PbZrF6, (110) film, about 9 Å thick, with H for the outermost F by HSE03 => computed VBM–CBM gap 3.88 eV
V7Co6 (No. 166), (10-11)-oriented surface, 4.0 Å film by DFT-r2SCAN => average nearest-neighbor distance 2.296 Å, slab thickness between the outermost nuclei 3.194 Å, shortest interatomic contact 2.255 Å
ordered WSSe0.5Te0.5 (No. 156), point defect Vac_S^{0} (site 1 of 4), 36-atom cell, from the pure elements by MACE-MPA-0 (machine-learned potential) (remark: doubtful: it includes the strain energy of another functional's geometry) => formation energy 3.04 eV
MnFeB2 (No. 38), (010)-oriented surface, 5.8 Å film by DFT-PBEsol => net magnetic moment μ 0.89 μB/atom
Cs2In2As2O (No. 12), point defect Te_As, 1 in 8 by DFT-r2SCAN (remark: doubtful: the k-mesh, or the interpolation on it, may be too coarse) => substitutional energy 0.10 eV
zinc orthosilicate-II by DFT-PBEsol => median optical transition energy E_med 10.41 eV
Rb2CdFCl3 (No. 71), (010)-oriented surface, 12.9 Å film by DFT-HSE06 => electron affinity 2.30 eV
Y4SbAsSe2 (No. 10), point defect Ge_Sb, 1 in 4 by r²SCAN+SOC (remark: doubtful: it includes the strain energy of another functional's geometry) => substitutional energy -0.04 eV
Ni4Cu3Al (I4/mmm), (100) surface, 3.6 Å film by HSE12s => near-Fermi-level density of states (DOS, window half-width ≈ 0.2 eV) 0.330 states/eV per atom
MgLaSi2 (No. 141), point defect Mg_Si^{0} (3-fold site), 32-atom cell, from the pure elements by DFT-HSE06 (remark: doubtful: it includes the strain energy of another functional's geometry) => formation energy 0.79 eV
NbVCo2Ge2 (No. 6), point defect Nb_V^{0} (site 2 of 4), 48-atom cell, from the pure elements by N12 (remark: doubtful: it includes the strain energy of another functional's geometry) => formation energy -0.45 eV
inverse perovskite La3InO, point defect Bi_In, 1 in 8 by PET-OMAD-S (machine-learned potential) => substitutional energy -0.86 eV
Sc3NiAu2 (No. 123), point defect Pt_Ni, 1 in 4 by AM05 => near-Fermi-level density of states (DOS, window half-width ≈ 0.4 eV) 0.822 states/eV per atom
Pd4P (I41/a), (001) surface, 5.6 Å film by r²SCAN+SOC => near-Fermi-level density of states (DOS, window half-width ≈ 0.2 eV) 0.590 states/eV per atom
CoPtNi2Al2 (No. 99) by SOGGA => net magnetic moment μ 0.24 μB/atom
Sc5CoAg4 (P4/mmm), (110) surface, 4.6 Å film by PBEsol+SOC => near-Fermi-level density of states (DOS, window half-width ≈ 0.2 eV) 1.042 states/eV per atom, largest single-site spin moment (m_max) 0.001 μB
fluorite-type PtSn2 (Fm-3m), Ca substituting for Pt, 1 in 8 by DFT-r2SCAN => cell parameter a 6.575 Å, average of the 8 shortest interatomic distances from the doping site 3.004 Å, ΔV/V (per-atom volumes) 4.425 %
L10 VRh, point defect W_V, 1 in 16 by SOGGA (remark: doubtful: it includes the strain energy of another functional's geometry) => substitutional energy 0.43 eV
Sb3AsS6 (No. 26), 2D sheet, 2 layers by HSE06+D3(BJ) => computed VBM–CBM gap 1.40 eV
SrNi2F6 (No. 162), (11-20)-oriented surface, 5.2 Å film by DFT-PBEsol => net magnetic moment μ 0.44 μB/atom
CaAuZn3 (No. 63), (110)-oriented surface, 20.5 Å film by DFT-HSE06 => near-Fermi-level density of states (DOS, window half-width ≈ 0.2 eV) 0.399 states/eV per atom
LaRuSi2 (No. 11), point defect Pd_Ru, 1 in 8 by DFT-r2SCAN => cell parameter a 4.540 Å, unit-cell parameter b 4.133 Å, lattice parameter c 8.383 Å, average of the 5 shortest interatomic distances from the doping site 2.494 Å, ΔV/V (per-atom volumes) 0.447 %
Ba2SiTe4 (No. 11) by PET-OMat-S (machine-learned potential) => formation energy from the elements -1.07 eV per atom
SbTe (P-3m1), Ta substituting for Sb (site 1 of 3), 1 in 18 by rev-vdW-DF2 => substitutional energy 0.79 eV
HfZrN2O (No. 107), (100)-oriented surface, 4.0 Å film by DFT-r2SCAN => electron affinity 1.72 eV
CsHg2InSe4 (I222), (100) surface, 13.7 Å film by PET-MAD-S 1.6+D3(BJ) (machine-learned potential) => surface energy γ 0.47 J/m^2
YMoO4 (No. 141) by PBEsol+DMFT => maximum long-time d-shell magnetic moment in the paramagnetic phase 0.818 μB, largest instantaneous d-electron local moment 1.633 μB
Y4RuIr2 (No. 166), (0001)-oriented surface, 15.5 Å film by BLYP => WF 1.83 eV
Bi2FeAlO6 (No. 148) by DFT (LDA) (remark: not the ground state) => largest single-site spin moment (m_max) 4.106 μB
Zr3SiN (Cmcm), (100) surface, 3.4 Å film by DFT-r2SCAN => computed VBM–CBM gap 0.00 eV
yttrium oxytungstate (Y2WO6) (No. 136), point defect Nb_W, 1 in 4 by DFT-HSE06 (remark: doubtful: it includes the strain energy of another functional's geometry) => substitutional energy 0.41 eV
In4N3P (No. 156), point defect Vac_N^{0} (site 2 of 3), 32-atom cell by DFT-PBEsol => near-Fermi-level density of states (DOS, window half-width ≈ 0.4 eV) 0.141 states/eV per atom